formula  case  theory  remark  tensile (+) or compressive (−) surface stress along the cell's 6.69 Å axis [N/m]  tension-positive surface stress at right angles to the cell's 6.69 Å side [N/m]  absolute off-diagonal component of the surface stress tensor, with one axis along the 6.69 Å cell edge [N/m]
isolated slab with 8 metal-atom layers built from bulk P21/c HfO₂ in the (1̄11) orientation  adsorbate-free  r²SCAN+rVV10  not checked against measurements  3.92  2.40  0.10